{"formula": "delafossite AgGaO2(01-12) surface", "sg": "R-3m, No. 166", "xc": "r2SCAN+rVV10", "semilocal ionisation energy [eV]": 5.73, "semilocal electron affinity [eV]": 4.57}
{"formula": "hexagonal Mn3Fe2Si3(0001) surface", "sg": "P6_3/mcm, No. 193", "case": "slab: large", "xc": "r2SCAN", "adsorption energy of H by r2SCAN [eV]": -0.75}
{"formula": "tetragonal Mg8MoCd7AlSn15As32", "sg": "P-4, No. 81", "xc": "r2SCAN+rVV10", "shear modulus [GPa]": 25, "Young's modulus [GPa]": 65}
{"formula": "triclinic PbMg23N16", "sg": "P1, No. 1", "xc": "r2SCANh", "computed band gap [eV]": 1.44}
{"formula": "trigonal Zr33PdAu11C30", "sg": "P31m, No. 157", "xc": "r2SCAN", "formation energy [eV per atom]": -0.85}
{"formula": "tetragonal ScMgFe2Ir4(112) surface", "sg": "P4/mmm, No. 123", "xc": "r2SCAN", "work function [eV]": 4.49}
{"formula": "triclinic Zr16O7N17(-311) surface", "sg": "P1, No. 1", "xc": "r2SCAN", "surface energy [J/m²]": 1.36}
{"formula": "monoclinic ScGaWO6", "sg": "C2/c, No. 15", "xc": "r2SCAN", "volume [Å³ per atom]": 11.3}